Computed values

Formula & Symmetry & Functional & Calculated widest gap near the Fermi level [eV] & Calculated gap between filled and empty levels [eV] \\
\hline
Ca2Ga2O5 & Ima2 & HSE06 hybrid DFT & 4.022 & 4.022 \\